DFT results

DFT (PBEsol) gives alpha2-Ti₃Ga (uniaxially strained by +1.5% along [112̄0]) a ΔE vs. the undeformed cell of 1.138 meV atom⁻¹ and a uniaxial normal stress (compression negative) of 1.798 GPa.
CHGNet 0.3.0 (machine-learned potential) gives tetragonal Nb₅Ge₃ ((110) in-plane biaxial strain of -4.5%, no out-of-plane cell relaxation) a ΔE vs. the undeformed cell of 84.46 meV atom⁻¹ and a mean in-plane stress (negative in compression) of -20.80 GPa.
DFT (PBE) predicts that MnFe₆Co [P4/mmm, tetragonal] ((001) in-plane biaxial strain of -1.5%, no out-of-plane cell relaxation) (remark: doubtful) has a ΔE vs. the undeformed cell of 7.089 meV atom⁻¹.
SevenNet-l3i5 (machine-learned potential) gives AgCu₅I₆ [Pm, monoclinic] (uniaxially strained by +0.75% along [010]) a ΔE vs. the undeformed cell of 0.166 meV atom⁻¹ and a uniaxial normal stress (compression negative) of 0.243 GPa.
DFT (PBE) predicts that NbRu3O8 [Cmmm] (+2% biaxial strain in the (100) plane) (remark: doubtful) has a ΔE vs. the undeformed cell of 12.78 meV atom⁻¹.
DFT-LDA gives GeSb₂S₄ [R3m, rhombohedral] (uniaxially strained by +1.5% along [112̄0]) a ΔE vs. the undeformed cell of 1.121 meV atom⁻¹ and a uniaxial normal stress (compression negative) of 1.134 GPa.
PET-OMAD-S (machine-learned potential) gives Sn2SiGeO8 [Pmmm] (-1% biaxial strain in the (001) plane) a ΔE vs. the undeformed cell of 3.972 meV atom⁻¹ and a mean in-plane stress (negative in compression) of -6.212 GPa.
GFN1-xTB (tight binding) gives Ga₃P₂As [P3m1, trigonal] (shear strain of +4.5% between the [112̄0] and [0001] directions) a ΔE vs. the undeformed cell of 4.558 meV atom⁻¹ and a shear stress component of 1.421 GPa.
DFT (PBE) gives B1 AgCl (shear strain of +1.5% between the [001] and [110] directions) a ΔE vs. the undeformed cell of 0.131 meV atom⁻¹ and a shear stress component of 0.089 GPa.
Buckingham (force field) predicts that TiO2 [Fd-3m] (-1.6% uniaxial strain along [001]) has a ΔE vs. the undeformed cell of 0.301 meV atom⁻¹ and a uniaxial normal stress (compression negative) of -0.230 GPa.
DFT (PBEsol) gives CuPt-ordered InGaSb2 [R3m] (+0.75% biaxial strain in the (0001) plane) a ΔE vs. the undeformed cell of 0.992 meV atom⁻¹ and a mean in-plane stress (negative in compression) of 0.700 GPa.
MACE-MPA-0 (machine-learned potential) gives SnHfSiO₆ [P2, monoclinic] (ε_biax = -2% in the (001) plane) a ΔE vs. the undeformed cell of 4.468 meV atom⁻¹ and a mean in-plane stress (negative in compression) of -1.748 GPa.
CHGNet 0.3.0 (machine-learned potential) gives BaCaTi₂O₆ [P4/mmm, tetragonal] (shear strain of +1.8% between the [110] and [001] directions) a ΔE vs. the undeformed cell of 0.703 meV atom⁻¹ and a shear stress component of 1.178 GPa.
DFT (PBEsol) gives hexagonal diamond Si [P63/mmc] (+4.5% biaxial strain in the (0001) plane) a ΔE vs. the undeformed cell of 52.55 meV atom⁻¹ and a mean in-plane stress (negative in compression) of 8.674 GPa.
vdW-DF-cx predicts that MgZnO2 [P4/mmm] (-2.4% uniaxial strain along [110]) has a ΔE vs. the undeformed cell of 4.032 meV atom⁻¹ and a uniaxial normal stress (compression negative) of -5.767 GPa.
SevenNet-l3i5 (machine-learned potential) gives Co₃NiSi₈ [Pmmm, orthorhombic] (uniaxial ε_[001] = +3%, ε⊥ = 0) a ΔE vs. the undeformed cell of 8.372 meV atom⁻¹ and a uniaxial normal stress (compression negative) of 6.726 GPa.
CHGNet 0.3.0 (machine-learned potential) predicts that Ca2Pd2Ge [Fdd2] (+1% biaxial strain in the (100) plane, other dimensions held) has a ΔE vs. the undeformed cell of 1.484 meV atom⁻¹ and a mean in-plane stress (negative in compression) of 1.027 GPa.
DFT (PBE) gives lonsdaleite Ge (shear strain of +3% between the [11̄00] and [0001] directions) a ΔE vs. the undeformed cell of 2.367 meV atom⁻¹ and a shear stress component of 1.070 GPa.
PET-OMat-S (machine-learned potential) gives Pt₂Ni₂GeSi₃ [Pm, monoclinic] ((001) in-plane biaxial strain of +1.6%, no out-of-plane cell relaxation) a ΔE vs. the undeformed cell of 7.916 meV atom⁻¹ and a mean in-plane stress (negative in compression) of 5.375 GPa.
Tersoff (force field) gives Ge₅Si₉ [R3m, rhombohedral] (ε_biax = -3% in the (101̄0) plane) a ΔE vs. the undeformed cell of 22.98 meV atom⁻¹ and a mean in-plane stress (negative in compression) of -6.060 GPa.
DFT (r2SCAN) predicts that an atomically thin sheet of Hf₂ZrS₄Se₂ (uniaxial Δa/a0 = +0.8%, with a the shortest lattice vector) has a ΔE vs. the undeformed cell of 0.571 meV atom⁻¹ and a uniaxial membrane stress (negative in compression) of 0.629 N/m.
optB88-vdW gives δ′-Ti₂N [I4₁/amd, tetragonal] ((001) in-plane biaxial strain of +3%, no out-of-plane cell relaxation) (remark: doubtful: it includes the strain energy of another functional's geometry) a ΔE vs. the undeformed cell of 4.415 meV atom⁻¹.
DFT (PBEsol) predicts that Ba₂SrTi₃O₉ [Cmmm, orthorhombic] (uniaxially strained by -1.6% along [100]) has a ΔE vs. the undeformed cell of 3.132 meV atom⁻¹ and a uniaxial normal stress (compression negative) of -4.849 GPa.
SevenNet-0+D3(BJ) (machine-learned potential) predicts that W₃MoS₈ [P6̄m2, hexagonal] (shear strain of +1.5% between the [11̄00] and [0001] directions) has a ΔE vs. the undeformed cell of 0.184 meV atom⁻¹ and a shear stress component of 0.223 GPa.